Task: estimate the VASP (PBE, half hole) result for the H-Si(NH)-O-Si(O)-OCH3 surface dimer strained by −1%.
Answer: ΔE_B(N 1s) -1.71 eV and ΔBE(Si 2p, right atom) 2.10 eV

Q: What does VASP (PBE, initial state) give for the sulfur-bridged dimer F–Si(NH)–S–Si–CN?
A: The ΔE_B(N 1s) is -0.71 eV, the left-atom Si 2p core level shift is 0.56 eV and the ΔBE(Si 2p, right atom) is 0.65 eV.

Q: What does Quantum ESPRESSO (PBE, equivalent core) give for HO–Si–O–Si–CN dimers at +0.5% strain?
A: The ΔE_B(N 1s) is -1.30 eV, the left-atom Si 2p core level shift is 1.63 eV and the ΔBE(Si 2p, right atom) is 1.62 eV.

Task: estimate the Quantum ESPRESSO (PBE, equivalent core) result for H–Si(NH)–CH2–Si–OH dimers (ε = +0.5%).
Answer: ΔE_B(N 1s) -1.03 eV and ΔBE(Si 2p, right atom) 1.27 eV

Task: estimate the r2SCAN ΔSCF with a full core hole result for the H3C–Si(NH)–O–Si(O)–OH surface dimer at a strain of +1.5%.
Answer: ΔE_B(N 1s) -1.54 eV and ΔBE(Si 2p, right atom) 2.28 eV

Task: estimate the VASP (PBE, initial state) result for H3CO–Si(NH)–O–Si–NH2 dimers.
Answer: ΔE_B(N 1s) -0.19 eV and ΔBE(Si 2p, right atom) 0.74 eV

Task: estimate the VASP (PBE, half hole) result for NC–Si–S–Si–F dimers at −0.5% strain.
Answer: ΔE_B(N 1s) -1.06 eV and ΔBE(Si 2p, right atom) 1.37 eV